{"compound": "MeCp-precovered Ir(111) (1.9 ligands/nm²) with adsorbed C₂H₅", "system": "1.61 nm² of surface per periodic cell", "method": "RPBE//rev-vdW-DF2", "remark": "the same calculation in rev-vdW-DF2 missed its lab check on clean surfaces", "formation energy ΔEf with respect to gaseous CH₄ and H₂ [eV]": 1.77}
{"compound": "interstitial H at the interfaces of SiO₂ on both polar surfaces of GaN", "system": "Ga-face (0001) GaN/amorphous SiO₂ interface 1, 1.8 Å on the a-SiO₂ side, bonded to 1 O in charge state +1, to 1 Si in charge state -1", "method": "TASK", "remark": "one site in one model; shallow levels aren't counted; includes a wider rearrangement of the stack; its depth differs with its charge", "lowest-energy charge state with the Fermi level at the GaN valence band edge [e]": 1, "stable charge q at the GaN conduction-band edge Fermi level position [e]": -1}
{"compound": "single-layer MoS₂ with one upper-sublayer S vacancy per 16 upper-sublayer S atoms", "system": "etch step CH3Cl(g) → CH3 (near the surface, with no covalent bond to it) + Cl (on 3 Mo) (CH3Cl breaking its C-Cl bond), computational cell spanning 1.40 nm² in the surface plane", "method": "r2SCAN+rVV10", "remark": "charges from the smooth valence density", "partial charge (Bader) on the reacting molybdenum at the transition state [e]": 1.22, "partial charge (Bader) on the reacting carbon at the transition state [e]": -0.14, "partial charge (Bader) on the reacting chlorine at the transition state [e]": -0.42}
{"compound": "clean AlN(101̄0)", "system": "surface N atom (bonded to 3 Al, and to Ta of the adsorbate; 0.1 Å above the adsorbate-free surface's top heavy atom; one of 2 alike) beside intact adsorbed TaCl5, surface concentration Γ = 1.08 nm⁻²", "method": "r2SCAN+rVV10", "remark": "partly dissociated, with a bond stretched by over 18%; at best metastable, as a reacted form is lower", "shortest N–Al bond length [Å]": 1.90, "distance from N to its farthest bonded Al neighbor [Å]": 2.00, "distance from surface N to the bonded Ta atom of the adsorbate [Å]": 2.05}